- orthorhombic Mg3PdIn2 (space group Cmmm): DFT (r2SCAN) ρλ along the worst axis 14.9 ×10⁻¹⁶ Ω m²